DFT results

When 2H-GaP (applied [0001]–[11$\bar{2}$0] shear of +3.6%) is calculated with PBEsol, the lowest zone-centre optic mode frequency (negative when imaginary) is 74.39 cm⁻¹. When MoWN$_2$ (Pmma) is calculated with PBE, the unit-cell parameter a is 5.744 Å, the length of lattice vector b is 2.860 Å, the c-axis lattice parameter is 4.950 Å, the mass per unit volume is 12.57 g cm⁻³, the mean nearest-neighbour distance is 2.180 Å and the shortest Mo–X distance (X in the first shell) is 2.196 Å. We ran r²SCAN+rVV10 on NbTaC$_2$ (P$\bar{6}$m2) (pressurized to 3 GPa) and found that its volume per atom is 11.1 Å^3/atom. When Al$_2$TiHf$_3$C$_2$ (P3m1) is calculated with PET-MAD-S 1.6 (machine-learned potential), the enthalpy of formation is -0.79 eV/atom.